DFT results

We ran r²SCAN on LiMoSbO6 (Pbcn) and found that its total magnetic moment per atom is 0.00 Bohr magnetons per atom.

We ran r²SCAN on tetragonal barium aluminate (I4̄) and found that its total magnetic moment per atom is 0.00 Bohr magnetons per atom.

We ran GGA-PBEsol on trigonal Sc₂InTi₂N₃ (P3m1) and found that its total magnetic moment per atom is 0.00 Bohr magnetons per atom.

When tetragonal ordered Hf₀.₂₅Zr₀.₇₅Os (I4/mmm) is calculated with r²SCAN, the total magnetic moment per atom is 0.00 Bohr magnetons per atom.

We ran r2SCAN+rVV10 on hexagonal ZrBeSi (P6̄m2) and found that its total magnetic moment per atom is 0.00 Bohr magnetons per atom.

We ran r²SCAN on tetragonal tantalum monohydride (P4/nmm) and found that its total magnetic moment per atom is 0.00 Bohr magnetons per atom.

When tetragonal BiSbO₃ (P4₁) is calculated with r²SCAN, the total magnetic moment per atom is 0.00 Bohr magnetons per atom.

We ran r²SCAN on hexagonal Ti₅CuSb₃ (P6₃/mcm) and found that its total magnetic moment per atom is 0.00 Bohr magnetons per atom.

When tetragonal Rb₂SrTa₂O₇ (I4/mmm) is calculated with r²SCAN, the total magnetic moment per atom is 0.00 Bohr magnetons per atom.

When cubic CsNbN₂ (Fd3̄m) is calculated with HSE, the total magnetic moment per atom is 0.00 Bohr magnetons per atom.

We ran HSE on orthorhombic Ta₂O₃F₄ (Cmcm) and found that its total magnetic moment per atom is 0.00 Bohr magnetons per atom.

When hexagonal BaZrGe₃O₉ (P6̄c2) is calculated with r²SCAN, the total magnetic moment per atom is 0.00 Bohr magnetons per atom.

When Li3Mg3P2N (I-4m2) is calculated with r²SCAN, the total magnetic moment per atom is 0.00 Bohr magnetons per atom.

We ran r²SCAN on tetragonal ScTcB₂ (I4₁md) and found that its total magnetic moment per atom is 0.00 Bohr magnetons per atom.

We ran r²SCAN on CaPa2N4 (P2/m) and found that its total magnetic moment per atom is 0.00 Bohr magnetons per atom.

When rhombohedral Ag₅Sn (R32) is calculated with r²SCAN, the total magnetic moment per atom is 0.00 Bohr magnetons per atom.

We ran r²SCAN on rhombohedral Sr₂Cu₂Ga (R3̄m) and found that its total magnetic moment per atom is 0.00 Bohr magnetons per atom.

When monoclinic MoSi₂O₇ (C2) is calculated with r²SCAN, the total magnetic moment per atom is 0.00 Bohr magnetons per atom.

When trigonal indium monoselenide (P3m1) is calculated with r2SCAN+rVV10, the total magnetic moment per atom is 0.00 Bohr magnetons per atom.

We ran r2SCAN+rVV10 on orthorhombic tellurium dioxide (Pna2₁) and found that its total magnetic moment per atom is 0.00 Bohr magnetons per atom.

We ran r²SCAN on monoclinic Zn₂Al₂SbN₅ (C2) and found that its total magnetic moment per atom is 0.00 Bohr magnetons per atom.

When rhombohedral BaMgTa₂O₆ (R3) is calculated with r²SCAN (remark: the magnetic order is undecided), the total magnetic moment per atom is 0.08 Bohr magnetons per atom.

We ran r2SCAN+rVV10 on TlTe2 (I4/mmm) and found that its total magnetic moment per atom is 0.00 Bohr magnetons per atom.

When LaLuAg2Te4 (Cmm2) is calculated with r2SCAN+rVV10, the total magnetic moment per atom is 0.00 Bohr magnetons per atom.